At the RPBE//rev-vdW-DF2 level, the reaction Rh(hfac)(CO)2* → Rh(CF3C(O)CC(CF3)O)(CO)2* + H* on Rh(111) precovered with 11.4 Al per nm² (1.57 nm² cell, hfac: hexafluoroacetylacetonate) (remark: the layer has a lower arrangement that the search missed; the surface itself rearranges; the layer rearranges into a higher form than its reference, and a lower one may exist; the search may have missed a lower arrangement of the layer; it binds differently on the clean surface) shows an energy of the transition state less that on the clean surface, both relative to the gas of -1.70 eV. According to r2SCAN+rVV10//rev-vdW-DF2, the reaction Ru(Me-amd)2(CO)2* → Ru(CH3NC(CH3)NCH2)(Me-amd)(CO)2* + H* on Ru(10-15) precovered with 5.9 O per nm² (1.69 nm² cell, Me-amd: N,N'-dimethylacetamidinate) (remark: the same calculation in rev-vdW-DF2 missed its lab check on clean surfaces' barriers; the layer rearranges into a higher form than its reference, and a lower one may exist; the search may have missed a lower arrangement of the layer; it binds differently on the clean surface) has an energy of the transition state less that on the clean surface, both relative to the gas of 2.21 eV. At the r2SCAN+rVV10//rev-vdW-DF2 level, the reaction Ni(iPr-dad)2* → Ni(CH3CH(CH3)NCHCHNC(CH3)CH3)(iPr-dad)* + H* on Ni/Si-terminated NiSi(111) precovered with 0.6 iPr-dad per nm² (1.54 nm² cell, iPr-dad: 1,4-diisopropyl-1,4-diazabutadiene) (remark: the same calculation in rev-vdW-DF2 missed its lab check on clean surfaces' barriers) shows an energy of the transition state less that on the clean surface, both relative to the gas of 1.34 eV. According to r2SCAN+rVV10//rev-vdW-DF2, the decomposition of surface-bound MoF₆ to surface-bound MoF₅ and F on Mo(110) with 10.7 coadsorbed O atoms per nm² (slab area 1.12 × 10⁻¹⁴ cm² per cell) (remark: the same calculation in rev-vdW-DF2 missed its lab check on clean surfaces' barriers; the layer has a lower arrangement that the search missed; the layer rearranges into a higher form than its reference, and a lower one may exist; the clean surface's value is doubtful) has an energy of the transition state less that on the clean surface, both relative to the gas of 0.95 eV. According to rev-vdW-DF2, the dissociation of adsorbed Al(CH₃)₃ into adsorbed Al(CH₃)₂ and CH₃ on Al-terminated RuAl(100) with 13.0 preadsorbed F atoms per nm² (slab area 1.07 × 10⁻¹⁴ cm² per cell) (remark: this method missed its lab check on clean surfaces' barriers; the surface itself rearranges; the layer rearranges into a higher form than its reference, and a lower one may exist; an earlier saddle may be higher; it binds differently on the clean surface) has an energy of the transition state less that on the clean surface, both relative to the gas of -0.40 eV. According to optB88-vdW//rev-vdW-DF2, the reaction Ir(MeCp)(chd)* → Ir(cyclo[CH2CHCHCHCHCH])(MeCp)* + H* on Ir(211) precovered with 1.6 (MeCp) per nm² (1.82 nm² cell, chd: 1,3-cyclohexadiene) (remark: the same calculation in rev-vdW-DF2 missed its lab check on clean surfaces' barriers; the clean surface's value is doubtful; it binds differently on the clean surface) has an energy of the transition state less that on the clean surface, both relative to the gas of 1.85 eV. At the r2SCAN+rVV10//rev-vdW-DF2 level, the reaction Cu(hfac)(cod)* → Cu(cyclo[CH2CH2CHCHCH2CHCHCH])(hfac)* + H* on Al-terminated θ-CuAl2(001) precovered with 21.9 Cu per nm² (1.83 nm² cell, cod: 1,5-cyclooctadiene, hfac: hexafluoroacetylacetonate) (remark: the same calculation in rev-vdW-DF2 missed its lab check on clean surfaces' barriers; the barrier may be far too high, as the path may not begin at the reactant's lowest pose; counts from the reactant's rearranged layer; the top may be too high, as its layer is in a higher form than the reactant's; the layer is metastable; it binds differently on the clean surface) shows an energy of the transition state less that on the clean surface, both relative to the gas of -0.16 eV. According to RPBE//rev-vdW-DF2, the reaction Co(Me-amd)2* → Co(CH3NC(CH3)NCH2)(Me-amd)* + H* on Co/Si-terminated CoSi(100) precovered with 14.1 Si per nm² (1.56 nm² cell, Me-amd: N,N'-dimethylacetamidinate) (remark: the surface itself rearranges; the clean surface was searched harder than the layer; it binds differently on the clean surface) has an energy of the transition state less that on the clean surface, both relative to the gas of 0.87 eV. According to rev-vdW-DF2, the TiSi₂(111) surface reaction Ti(CH₃)Cl₃* → Ti(CH₃)Cl₂* + Cl* (C54 structure, Si-terminated slab, 5.9 at./nm² of preadsorbed I) (slab area 1.36 × 10⁻¹⁴ cm² per cell) (remark: this method missed its lab check on clean surfaces' barriers; the layer has a lower arrangement that the search missed; it binds differently on the clean surface) has an energy of the transition state less that on the clean surface, both relative to the gas of 0.24 eV.